Calculated properties

Task: estimate the r2SCAN+rVV10 result for Ra2Cu2PuS5 (radium copper plutonium sulfide) (C2/m, #12).
Answer: nearest-neighbour bond length d(Cu–S) 2.30 angstrom, nearest-neighbour bond length d(Pu–S) 2.68 angstrom and nearest-neighbour bond length d(Ra–S) 3.14 angstrom

Q: What does r2SCAN give for Ti3O3N2 (Cm)?
A: The me* is 1.40 m₀.